Simulation summary

r2SCAN run on Cr solute at the Σ5(210)[001] STGB in fcc Cu, Cu substitutional site, 2.6 Å off the boundary plane, 1 solute/0.86 nm² (remark: this method missed its lab check) finished: segregation energy from a substitutional site in bulk Cu (negative if bound) = -0.01 eV
r2SCAN run on amorphous In-Ga-O with In:Ga = 2:1, O atom (of a hydroxyl; neighbours Ga at 2.04 Å (which has 6 O), In at 2.32 Å (5 O), In at 2.39 Å (6 O); H at 0.971 Å; 0.97 Å from the defect) at interstitial H (charge +1; as a hydroxyl; nearest metals Ga at 2.4 Å, In at 2.6 Å, Ga at 2.9 Å, In at 2.9 Å and In at 3.1 Å) (remark: such values missed their lab check; a learned potential made the glass) finished: quadrupole coupling C_Q of ¹⁷O = -6.42 MHz, field-gradient asymmetry η = 0.58
HSE06 run on alpha-quartz SiO2, Ge_{Si}-Sn_{Si}, total magnetic moment 1 μB for q = -1 and 0 μB for q = -2 (remark: the same atoms are lower as another defect; such energies were too low in their lab check) finished: vertical photoionization energy (electron release from charge -2) = 2.86 eV, vertical emission energy if radiative (hole capture at charge -2) = 4.96 eV
r2SCAN run on substitutional W at the Ni site of the Σ5 (210)[001] symmetric tilt grain boundary in CsCl-type NiAl, area per solute atom of 0.73 nm² (remark: not checked against measurements) finished: segregation energy from a substitutional site in bulk NiAl (negative if bound) (most stable site) = -0.36 eV